Calculated properties

When TeO₃ (space group P2₁/m) is calculated with hybrid DFT (HSE06), the net magnetization is 0.00 μ_B/atom. When Ru₂ZnSn (space group Fm3̄m) is calculated with r2SCAN+rVV10 (remark: the magnetic order is undecided), the net magnetization is 0.11 μ_B/atom. When ScCoGe (space group P-62m) is calculated with DFT (r2SCAN) (remark: the magnetic order is undecided), the net magnetization is 0.13 μ_B/atom. When Li₂PtS₂ (space group Cmc2₁) is calculated with rev-vdW-DF2, the net magnetization is 0.00 μ_B/atom.